Computed values

DFT-PBEsol run on ordered Si2.5Ge0.5C2 [Cm], +0.8% biaxial strain in the (001) plane finished: longest distance from Ge to its first shell of neighbours = 2.301 Å, strain normal to the (001) plane = -0.506 %
DFT-PBE run on Pt4Ni4GeSi7 [Pm], -3.6% biaxial strain in the (001) plane finished: longest distance from Ge to its first shell of neighbours = 2.682 Å, strain normal to the (001) plane = 3.084 %
DFT-PBEsol run on V2GeO [Cmmm], at 16 GPa finished: longest distance from Ge to its first shell of neighbours = 2.554 Å, change in volume = -8.845 %
DFT-PBE run on PtNi3GeSi3 [Pm], -1.5% uniaxial strain along [001] finished: longest distance from Ge to its first shell of neighbours = 2.514 Å, mean transverse strain = 0.494 %